Computed values

When CsKTaCl6 (I-4m2) is calculated with PET-OMat-S (machine-learned potential), the ΔH_mix relative to Cs2TaCl6 (Fm-3m) and K2TaCl6 (Fm-3m) is 5.580 meV per atom.